Simulation summary

compound  symmetry  functional  result
Cs₂GdErTe₄  P3̄m1, No. 164  r2SCAN+rVV10  V/N 38.7 Å3/atom
kukharenkoite-(La) (Ba₂La(CO₃)₃F)  -  r2SCAN meta-GGA  electron mass parallel to the b-axis 49 mₑ
Ba₂AgAu₃Al₄  P4̄m2, No. 115  r2SCAN meta-GGA  interband ε_2 at 3 eV 6.6; interband ε_2 at 5 eV 6.1
Sr₃In₄Pb  Cmcm, No. 63  r2SCAN meta-GGA  density of states at the Fermi level with spin-orbit coupling 0.20 per eV per atom